Compound  Space group  Method  Result
CsAg2HfF8  C2/m  r2SCAN shifted to the HSE06 gap  n(0) 1.87; optical dielectric constant 3.49; refractive index at a wavelength of 589 nm 1.43; long-wavelength birefringence 0.817; birefringence value (Δn) at λ = 589 nm 0.514; direct absorption edge (α = 1 μm⁻¹) 1.04 eV
K2AgSrCl5  Cmc21  r2SCAN+rVV10 shifted to the HSE06 gap  n(0) 1.68; optical dielectric constant 2.82; refractive index at a wavelength of 589 nm 1.70; long-wavelength birefringence 0.013; birefringence value (Δn) at λ = 589 nm 0.015; Abbe no. 43
AgSCl  Cm, no. 8  r2SCAN+rVV10 shifted to the HSE06 gap  n(0) 3.11; optical dielectric constant 9.67; refractive index at a wavelength of 589 nm 2.74; long-wavelength birefringence 0.830; birefringence value (Δn) at λ = 589 nm 1.659; direct absorption edge (α = 1 μm⁻¹) 1.18 eV
Fr4CdBi2  R-3m, no. 166  r2SCAN+rVV10 shifted to the HSE06 gap  n(0) 2.61; optical dielectric constant 6.79; refractive index at a wavelength of 589 nm 3.59; long-wavelength birefringence 0.442; birefringence value (Δn) at λ = 589 nm 1.706; direct absorption edge (α = 1 μm⁻¹) 1.37 eV
Ba2GeS4  P21/m, no. 11  r2SCAN+rVV10 shifted to the HSE06 gap  n(0) 2.20; optical dielectric constant 4.86; refractive index at a wavelength of 589 nm 2.29; long-wavelength birefringence 0.048; birefringence value (Δn) at λ = 589 nm 0.054; Abbe no. 19
Cs3NpF7  Cm  r2SCAN shifted to the HSE06 gap  n(0) 1.46; optical dielectric constant 2.14; refractive index at a wavelength of 589 nm 1.47; long-wavelength birefringence 0.007; birefringence value (Δn) at λ = 589 nm 0.007; Abbe no. 81
C17H20O  Cc  r2SCAN+rVV10 shifted to the HSE06 gap  n(0) 1.70; optical dielectric constant 2.89; refractive index at a wavelength of 589 nm 1.73; long-wavelength birefringence 0.138; birefringence value (Δn) at λ = 589 nm 0.156; Abbe no. 34
Cu(SO2)2(PF6)2  Fdd2, no. 43  r2SCAN shifted to the HSE06 gap  n(0) 1.47; optical dielectric constant 2.17; refractive index at a wavelength of 589 nm 1.48; long-wavelength birefringence 0.052; birefringence value (Δn) at λ = 589 nm 0.056; Abbe no. 52
Ba6Nd2Ti4O17  P63/mmc, no. 194  r2SCAN shifted to the HSE06 gap  n(0) 1.98; optical dielectric constant 3.93; refractive index at a wavelength of 589 nm 2.03; long-wavelength birefringence 0.053; birefringence value (Δn) at λ = 589 nm 0.057; Abbe no. 32
La2CuTi3O10  I-4m2, no. 119  r2SCAN shifted to the HSE06 gap  n(0) 2.16; optical dielectric constant 4.66; refractive index at a wavelength of 589 nm 2.22; long-wavelength birefringence 0.016; birefringence value (Δn) at λ = 589 nm 0.027; Abbe no. 26
C13H15Cl2NO  P21, no. 4  r2SCAN+rVV10 shifted to the HSE06 gap  n(0) 1.71; optical dielectric constant 2.92; refractive index at a wavelength of 589 nm 1.74; long-wavelength birefringence 0.073; birefringence value (Δn) at λ = 589 nm 0.082; Abbe no. 35
Rb3Co2H9  P63/mmc, no. 194  r2SCAN shifted to the HSE06 gap  n(0) 1.67; optical dielectric constant 2.79; refractive index at a wavelength of 589 nm 1.70; long-wavelength birefringence 0.098; birefringence value (Δn) at λ = 589 nm 0.110; Abbe no. 32